Computed values

rev-vdW-DF2 run on Ge2SSe in Pmn21, +1.5% biaxial strain in the (010) plane finished: longest Ge–neighbour distance in the first coordination sphere = 2.599 Å, lattice strain perpendicular to the (010) planes = -0.643 %